DFT results

thermal ALD of ruthenium on Ru(0001) with bis(ethylcyclopentadienyl)ruthenium as the precursor and O$_3$ as the co-reactant, doses: 10 Pa for 2 s then 100 Pa for 10 s, with 5 s purges | a mean-field microkinetic model on rev-vdW-DF2 (worse than guessing on published processes) (remark: this model missed its lab check; the model has no sink for the precursor's carbon, so any that stays limits growth; rests on which adsorbates are assumed to crowd each other; the precursor may go on decomposing, so the real window may end far lower; the film may be impure) | lowest temperature of the ALD window (scanned from 50 to 400 °C): 300 °C
thermal ALD cycle [RhCl(CO)$_2$]2/purge/O$_3$/purge/H$_2$/purge for Rh growth on Rh(111), doses: 10 Pa for 2 s then 100 Pa for 10 s then 100 Pa for 10 s, with 5 s purges | a mean-field microkinetic model on RPBE//rev-vdW-DF2 (worse than guessing on published processes) (remark: this model missed its lab check; the model has no sink for the precursor's carbon, so any that stays limits growth) | lowest temperature of the ALD window (scanned from 50 to 400 °C): 75 °C
TiSi$_2$ growth on the Si-terminated (111) surface of C54-phase TiSi$_2$ by thermal ALD (TiBr$_4$ first, SiH$_3$Cl second), doses: 10 Pa for 2 s then 100 Pa for 10 s, with 5 s purges | a mean-field microkinetic model on r²SCAN+rVV10//rev-vdW-DF2 (worse than guessing on published processes) (remark: this model missed its lab check; depends on steps whose barriers are unknown; some by-products' volatility is assumed; saturation is unsure, as dense layers rebuild the surface) | lowest temperature of the ALD window (scanned from 50 to 400 °C): 350 °C | highest temperature of the ALD window (scanned from 50 to 400 °C): 400 °C
thermal ALD of RhSi on Si-terminated MnP-type RhSi(011) (b < a < c) using [RhCl(CO)$_2$]2 followed by SiH$_3$N(CH$_3$)$_2$, doses: 10 Pa for 2 s then 100 Pa for 10 s, with 5 s purges | a mean-field microkinetic model on RPBE//rev-vdW-DF2 (worse than guessing on published processes) (remark: this model missed its lab check; growth from the precursor alone may be false; the model has no sink for the precursor's carbon, so any that stays limits growth; some by-products' volatility is assumed; saturation is unsure, as dense layers rebuild the surface; a dose's limit may be the assumed depth at some temperatures) | lowest temperature of the ALD window (scanned from 50 to 400 °C): 150 °C
Ir(C2H4)2Cp/N$_2$O thermal ALD process for Ir on Ir(111), doses: 10 Pa for 2 s then 100 Pa for 10 s, with 5 s purges | a mean-field microkinetic model on optB88-vdW//rev-vdW-DF2 (worse than guessing on published processes) (remark: this model missed its lab check; the model has no sink for the precursor's carbon, so any that stays limits growth) | lowest temperature of the ALD window (scanned from 50 to 400 °C): 325 °C
thermal ALD of Mo on Mo(321) from MoCp(CO)2(NO), then O2, doses: 10 Pa for 2 s then 100 Pa for 10 s, with 5 s purges | a mean-field microkinetic model on optB88-vdW//rev-vdW-DF2 (worse than guessing on published processes) (remark: this model missed its lab check; every site acts as a step edge in the model; the model has no sink for the precursor's carbon, so any that stays limits growth; saturation is unsure, as dense layers rebuild the surface) | lowest temperature of the ALD window (scanned from 50 to 400 °C): 325 °C
thermal ALD, film: CoSi, starting surface: CoSi(100), mixed Co/Si termination, pulse sequence: CoCl$_2$, SiCl$_4$, H$_2$, doses: 10 Pa for 2 s then 100 Pa for 10 s then 100 Pa for 10 s, with 5 s purges | a mean-field microkinetic model on rev-vdW-DF2 (worse than guessing on published processes) (remark: this model missed its lab check; growth from the precursor alone may be false; some by-products' volatility is assumed; whether it grows is reversed if a metal atom can join or leave the film with one halogen; rests on which adsorbates are assumed to crowd each other; near this end, growth may be false, as a reactant would probably just condense) | lowest temperature of the ALD window (scanned from 50 to 400 °C): 175 °C | highest temperature of the ALD window (scanned from 50 to 400 °C): 175 °C
AB-type thermal ALD of IrSi (A = IrCl(CO)$_3$, B = SiH$_3$N(CH$_3$)$_2$) on Si-terminated IrSi(011) (cell axes b < a < c), doses: 10 Pa for 2 s then 100 Pa for 10 s, with 5 s purges | a mean-field microkinetic model on RPBE//rev-vdW-DF2 (worse than guessing on published processes) (remark: this model missed its lab check; growth from the precursor alone may be false; the model has no sink for the precursor's carbon, so any that stays limits growth; some by-products' volatility is assumed; a dose's limit may be the assumed depth at some temperatures) | lowest temperature of the ALD window (scanned from 50 to 400 °C): 150 °C
thermal ALD of RuSi on Ru/Si-terminated CsCl-type RuSi(110) from RuF5, then SiH3Cl, doses: 10 Pa for 2 s then 100 Pa for 10 s, with 5 s purges | a mean-field microkinetic model on optB88-vdW//rev-vdW-DF2 (worse than guessing on published processes) (remark: this model missed its lab check; some by-products' volatility is assumed; saturation is unsure, as dense layers rebuild the surface; a dose's limit may be the assumed depth at some temperatures) | lowest temperature of the ALD window (scanned from 50 to 400 °C): 100 °C
three-pulse thermal ALD process for RhAl with RhCl₃ first, Al(CH₃)₂Cl second and H₂ third on Al- and Rh-co-terminated RhAl(110), doses: 10 Pa for 2 s then 100 Pa for 10 s then 100 Pa for 10 s, with 5 s purges | a mean-field microkinetic model on optB88-vdW//rev-vdW-DF2 (worse than guessing on published processes) (remark: this model missed its lab check; growth from the precursor alone may be false; saturation is unsure, as dense layers rebuild the surface; the window has gaps; near this end, the outcome rests on a by-product's vapour pressure, which is very unsure) | lowest temperature of the ALD window (scanned from 50 to 400 °C): 75 °C
thermal ALD, film: MoSi$_2$, starting surface: tetragonal MoSi$_2$(112), Si-terminated, pulse sequence: MoF$_5$, SiH$_3$N(CH$_3$)$_2$, doses: 10 Pa for 2 s then 100 Pa for 10 s, with 5 s purges | a mean-field microkinetic model on r²SCAN+rVV10//rev-vdW-DF2 (worse than guessing on published processes) (remark: this model missed its lab check; growth from the precursor alone may be false; saturation is unsure, as dense layers rebuild the surface; a dose's limit may be the assumed depth at some temperatures; near this end, the outcome rests on a by-product's vapour pressure, which is very unsure; near this end, growth that counts as self-limited may still rise with the dose) | lowest temperature of the ALD window (scanned from 50 to 400 °C): 275 °C
NbSi$_2$ film grown by thermal ALD from sequential NbF$_5$ and Si$_3$H$_8$ exposures, in that order, on Si-terminated NbSi$_2$(10-12), doses: 10 Pa for 2 s then 100 Pa for 10 s, with 5 s purges | a mean-field microkinetic model on r²SCAN+rVV10//rev-vdW-DF2 (worse than guessing on published processes) (remark: this model missed its lab check; saturation is unsure, as dense layers rebuild the surface; a dose's limit may be the assumed depth at some temperatures) | lowest temperature of the ALD window (scanned from 50 to 400 °C): 125 °C | highest temperature of the ALD window (scanned from 50 to 400 °C): 400 °C